Calculated properties

With PET-MAD-S 1.6+D3(BJ) (machine-learned potential), we obtain for Ga2Sc5InN8 (space group P1) (remark: doubtful: the cell and its end members may not have kept one structure) an energy relative to the composition-weighted average of GaIn3N4 and GaSc3N4 in their Cm forms of 30.14 meV per atom.